Ru(0001) with a (2×2) overlayer of 0.25 ML O in hcp hollow sites, reaction MoCl5 → MoCl4* + Cl* at a full inhibitor layer of aniline (bound by aniline → C6H6N* + ½ H2; 4.0 per nm²), less one molecule per cell,, 1.76 nm² cell by r2SCAN+rVV10 → reacting Mo-Cl distance at the transition state 3.79 Å, reacting Mo-O distance at the transition state 1.95 Å, reacting Cl-Ru distance at the transition state 2.38 Å
clean TiN(100), reaction MoCl5 → MoCl4* + Cl* at a full inhibitor layer of iodoethane (bound by EtI → C2H5* + I*; 1.7 per nm²), 1.78 nm² cell by r2SCAN+rVV10 (remark: its electronic state is in doubt; the inhibitors move aside, over an unknown barrier) → reacting Mo-Cl distance at the transition state 3.38 Å, reacting Cl-Ti distance at the transition state 2.73 Å